Computed values

Formula; Space group; Case; Theory; Electronic density of states near the Fermi level (within about 0.2 eV) [states/eV per atom]
Zr3AlN; No. 63; -1.5% uniaxial strain along [001]; MS0; 0.544